Computed values

Q: What does PBE0-D3(BJ) give for the gas-phase reaction InCl2(StBu) → InCl2(SH) + Me2C=CH2?
A: The magnitude of the imaginary frequency at the transition state is 703 cm^-1, the RTS(C-H) for bond breaking is 1.165 Å, the RTS(S-C) for bond breaking is 3.057 Å and the S-H distance of the forming bond at the TS is 2.158 Å.

Task: estimate the PBE0-D3(BJ) result for the gas-phase reaction Sr(Me-amd)2 + H2O → Sr(OH)(Me-amd) + HMe-amd (Me-amd: N,N'-dimethylacetamidinato).
Answer: magnitude of the imaginary frequency at the transition state 539 cm^-1, RTS(O-H) for bond breaking 1.167 Å, RTS(Sr-N) for bond breaking 2.904 Å, N-H distance of the forming bond at the TS 1.324 Å and Sr-O distance of the forming bond at the TS 2.388 Å

Q: What does PBE0-D3(BJ) give for the gas-phase reaction WO2I2 + SiH4 → WO2HI + SiH3I?
A: The magnitude of the imaginary frequency at the transition state is 273 cm^-1, the RTS(Si-H) for bond breaking is 1.705 Å, the RTS(W-I) for bond breaking is 2.844 Å, the W-H distance of the forming bond at the TS is 1.799 Å and the I-Si distance of the forming bond at the TS is 2.806 Å.

Q: What does PBE0-D3(BJ) give for the gas-phase reaction GaEtCl2 → GaHCl2 + C2H4?
A: The magnitude of the imaginary frequency at the transition state is 805 cm^-1, the RTS(C-H) for bond breaking is 1.695 Å, the RTS(Ga-C) for bond breaking is 2.086 Å and the Ga-H distance of the forming bond at the TS is 1.660 Å.

Q: What does PBE0-D3(BJ) give for the gas-phase reaction SiH3Br → SiHBr + H2?
A: The absolute value of the TS imaginary frequency is 1209 cm^-1, the shortest Si-H distance in the transition state (breaking bond) is 1.513 Å, the longest Si-H distance in the transition state (breaking bond) is 1.653 Å and the H–H distance at the transition state (forming bond) is 1.212 Å.

Q: What does PBE0-D3(BJ) give for the gas-phase reaction Mg(OtBu)2 + H2O → Mg(OH)(OtBu) + tBuOH?
A: The magnitude of the imaginary frequency at the transition state is 804 cm^-1, the RTS(O-H) for bond breaking is 1.184 Å, the RTS(Mg-O) for bond breaking is 1.935 Å, the O-H distance of the forming bond at the TS is 1.249 Å and the Mg-O distance of the forming bond at the TS is 1.963 Å.

Task: estimate the PBE0-D3(BJ) result for the gas-phase reaction Al(CH3CH(CH2)CH3)Cl2 → Al(CH3)Cl2 + CH3CHCH2.
Answer: absolute value of the TS imaginary frequency 453 cm^-1, stretched C–C distance of the dissociating bond in the transition state 2.154 Å, r(Al···C) of the scissile bond in the transition structure 1.987 Å and length of the forming Al-C bond in the transition state 2.088 Å

Task: estimate the PBE0-D3(BJ) result for the gas-phase reaction Ti(OMe)3(OtBu) → Ti(OH)(OMe)3 + Me2C=CH2.
Answer: magnitude of the imaginary frequency at the transition state 940 cm^-1, RTS(C-H) for bond breaking 1.190 Å, RTS(O-C) for bond breaking 2.376 Å and O-H distance of the forming bond at the TS 1.572 Å

Q: What does PBE0-D3(BJ) give for the gas-phase reaction ZnCl(NEtMe) → ZnCl(NHMe) + C2H4?
A: The magnitude of the imaginary frequency at the transition state is 1153 cm^-1, the RTS(C-H) for bond breaking is 1.689 Å, the RTS(N-C) for bond breaking is 1.554 Å and the N-H distance of the forming bond at the TS is 1.154 Å.

Q: What does PBE0-D3(BJ) give for the gas-phase reaction ZnH(OMe) → Zn + MeOH?
A: The magnitude of the imaginary frequency at the transition state is 1087 cm^-1, the RTS(Zn-H) for bond breaking is 1.612 Å, the RTS(Zn-O) for bond breaking is 1.928 Å and the O-H distance of the forming bond at the TS is 1.666 Å.

Task: estimate the PBE0-D3(BJ) result for the gas-phase reaction Zn(C2H5)Cl → ZnHCl + C2H4.
Answer: absolute value of the TS imaginary frequency 836 cm^-1, r(C···H) of the scissile bond in the transition structure 1.678 Å, r(Zn···C) of the scissile bond in the transition structure 2.064 Å and length of the forming Zn-H bond in the transition state 1.663 Å

Task: estimate the PBE0-D3(BJ) result for the gas-phase reaction Rh(MeCp)(cod) + NH3 → Rh(NH2)(cod) + MeCpH (cod: 1,5-cyclooctadiene).
Answer: magnitude of the imaginary frequency at the transition state 374 cm^-1, RTS(N-H) for bond breaking 1.634 Å, RTS(Rh-C) for bond breaking 3.285 Å, C-H distance of the forming bond at the TS 1.189 Å and Rh-N distance of the forming bond at the TS 2.038 Å

Task: estimate the PBE0-D3(BJ) result for the gas-phase reaction Si(iPr)4 → SiH(iPr)3 + propene.
Answer: magnitude of the imaginary frequency at the transition state 856 cm^-1, RTS(C-H) for bond breaking 1.479 Å, RTS(Si-C) for bond breaking 2.382 Å and Si-H distance of the forming bond at the TS 1.629 Å

Q: What does PBE0-D3(BJ) give for the gas-phase reaction TaCl4(NiPr2) → TaHCl4 + iPrN=CMe2?
A: The magnitude of the imaginary frequency at the transition state is 274 cm^-1, the RTS(C-H) for bond breaking is 1.960 Å, the RTS(Ta-N) for bond breaking is 2.178 Å and the Ta-H distance of the forming bond at the TS is 1.799 Å.

Q: What does PBE0-D3(BJ) give for the gas-phase reaction MoHBr4 → MoBr3 + HBr?
A: The magnitude of the imaginary frequency at the transition state is 549 cm^-1, the RTS(Mo-H) for bond breaking is 2.122 Å, the RTS(Mo-Br) for bond breaking is 2.700 Å and the Br-H distance of the forming bond at the TS is 1.507 Å.

Q: What does PBE0-D3(BJ) give for the gas-phase reaction Ge(NMe2)4 + H2S → Ge(NMe2)3(SH) + HNMe2?
A: The magnitude of the imaginary frequency at the transition state is 66 cm^-1, the RTS(S-H) for bond breaking is 2.116 Å, the RTS(Ge-N) for bond breaking is 2.096 Å, the N-H distance of the forming bond at the TS is 1.042 Å and the Ge-S distance of the forming bond at the TS is 2.822 Å.